Simulation summary

1. monoclinic zirconium(IV) oxide (space group P21/c), N on the O site, charge 0, spin 1/2, on the O site with 3 Zr at a mean 2.09 Å, about C1 symmetry, nucleus: Zr with 6 O at 2.07 to 2.28 Å and 1 N at 2.12 Å, 2.12 Å from the atom with the most spin: HSE06 (remark: this charge is never the stable one; the isotropic part is numerically unsure by about 3 MHz; the isotropic part lacks core polarization) A(⁹¹Zr) principal value (smallest in magnitude) 9.71 MHz, zirconium-91 principal hyperfine coupling (intermediate in magnitude) 14.8 MHz, A(⁹¹Zr) principal value (largest in magnitude) 15.6 MHz
2. hafnium zirconate (HfZrO4) (space group Pc), N interstitial, polar orthorhombic phase, Hf and Zr in alternate (001) planes, charge 0, spin 1/2, about C1 symmetry, nucleus: Zr with 7 O at 2.02 to 2.25 Å and 1 N at 2.89 Å, 2.89 Å from the atom with the most spin: HSE06 (remark: the isotropic part is numerically unsure by about 3 MHz; the isotropic part lacks core polarization) A(⁹¹Zr) principal value (smallest in magnitude) -4.30 MHz, zirconium-91 principal hyperfine coupling (intermediate in magnitude) -4.85 MHz, A(⁹¹Zr) principal value (largest in magnitude) -9.67 MHz
3. diamond cubic Si (space group Fd-3m), interstitial Zr, charge 0, spin 1, about C3v symmetry, nucleus: Zr with 10 Si at 2.48 to 2.83 Å, part of the defect and with the most spin: HSE06 (remark: hardly checked against measurements for such a metal; the ground state is unsure; not fully relaxed; much of the isotropic part may be the PAW potential's error; the isotropic part is numerically unsure by about 3 MHz; the orbital term is left out, and may be large; the isotropic part lacks core polarization) A(⁹¹Zr) principal value (smallest in magnitude) 20.5 MHz, zirconium-91 principal hyperfine coupling (intermediate in magnitude) 20.5 MHz, A(⁹¹Zr) principal value (largest in magnitude) 29.3 MHz
4. α-quartz silicon(IV) oxide, Zr on the Si site complexed with an O-site vacancy, charge +1, spin 1/2, about C1 symmetry, nucleus: Zr with 3 O at 1.89 Å, part of the defect, 3.03 Å from the atom with the most spin: HSE06 (remark: this charge is never the stable one; the isotropic part is numerically unsure by about 3 MHz; the isotropic part lacks core polarization) A(⁹¹Zr) principal value (smallest in magnitude) -237 MHz, zirconium-91 principal hyperfine coupling (intermediate in magnitude) -238 MHz, A(⁹¹Zr) principal value (largest in magnitude) -310 MHz